Calculated properties

compound; system; functional; remark; transition level above valence band of 4H-SiC (0/-1) [eV]
H interstitial near the nitrided SiO2/4H-SiC interface on the polar (0001) and (000-1) faces; depth 1.9 Å in a-SiO2 from interface 1, Si-face 4H-SiC(0001)/nitrided SiO2, binds to 1 N in charge state +1 and to 1 Si in charge state -1; TASK; "one site in one model; a metastable level in HSE06; the same calculation in HSE06 missed its lab check"; 0.37